Simulation summary

tetragonal PrPd2As2 (I4/mmm) | r²SCAN | elastic constant C$_{11}$ 173 GPa | elastic constant C$_{12}$ 66.1 GPa | elastic constant C$_{13}$ 99.6 GPa | elastic constant C$_{33}$ 158 GPa | elastic constant C$_{44}$ 50.1 GPa | elastic constant C$_{66}$ 31.2 GPa
Cu$_{2}$BS$_{3}$ (Cmc2$_{1}$, No. 36) | r²SCAN | atomic volume 15.2 Å³ per atom